DFT results

With DD-r²SCANH, we obtain for a neutral strontium-site vacancy (VSr) in SrInP [P3m1, trigonal] (27-atom cell) a max. atomic spin moment ms of 0.175 μ_B. With Hartree-Fock, we obtain for copper(II) orthovanadate [P-1, triclinic] (remark: doubtful: the cell isn't fully relaxed) a max. atomic spin moment ms of 0.946 μ_B. With r2SCAN, we obtain for MnGa2S2Se2 [C2, monoclinic] a max. atomic spin moment ms of 4.367 μ_B. Calculations on Re substituting for Nb in fergusonite LaNbO4 [C2/c] (1 in 4) with r2SCAN (remark: doubtful: the result may have an error that comes from the set-up or the analysis) yield a max. atomic spin moment ms of 0.964 μ_B. With PBEsol, we obtain for a neutral Nb-on-Al antisite in AlNbO4 [C2/c] (24-atom cell) (remark: doubtful: the result may have an error that comes from the set-up or the analysis) a max. atomic spin moment ms of 0.122 μ_B. Calculations on ScCr2AlS6 [R3, rhombohedral] with r²SCAN+rVV10 yield a max. atomic spin moment ms of 2.888 μ_B. Calculations on the iron (001) surface [Fm-3m, cubic] (3.4 Å film) with vdW-DF-C09 (remark: doubtful) yield a max. atomic spin moment ms of 2.701 μ_B. Calculations on the (11-20) surface of MnPbTeO6 [P312] (10.2 Å film) with HLE16 (remark: not the ground state) yield a max. atomic spin moment ms of 3.403 μ_B.